First-principles data

* Ba2Pd6AlB in #12, neutral native Ba interstitial, 30-atom cell, from the pure elements: vdW-DF3-opt1 (remark: doubtful: it includes the strain energy of another functional's geometry) formation enthalpy 2.21 eV
* Ti2Si3 in #194, neutral Ti-site vacancy, 40-atom cell, Si-rich: mBEEF (remark: doubtful: it includes the strain energy of another functional's geometry) formation enthalpy 2.33 eV
* V3W3N4 in #99, neutral W-site vacancy (site 3 of 3), 40-atom cell, from the pure elements: HSE06 (remark: doubtful: it includes the strain energy of another functional's geometry) formation enthalpy -0.17 eV
* WMoSiGe3 in #38, neutral Si-on-W antisite defect, 36-atom cell, from the pure elements: r²SCAN formation enthalpy 4.49 eV
* Ag5Se in #189, neutral Ag-site vacancy (next to 10 Ag and 2 Se), 36-atom cell, Ag-rich: GGA-PBEsol (remark: doubtful) formation enthalpy 0.57 eV
* SrZr2Pt2 in #139, neutral native Pt interstitial, 25-atom cell, from the pure elements: GGA-PBEsol formation enthalpy -0.48 eV
* MgLa2CoC in #123, neutral La-site vacancy, 30-atom cell, from the pure elements: PET-OMat-S (machine-learned potential) formation enthalpy 1.19 eV
* HfTa3Nb2N6 in #156, neutral Nb-site vacancy (site 2 of 2), 48-atom cell, from the pure elements: r²SCAN formation enthalpy 2.41 eV